Computed values

r2SCAN meta-GGA gives the (111) surface of NaBaHfSbO6 in P4/nmm a surface energy γ of 1.4 J/m2.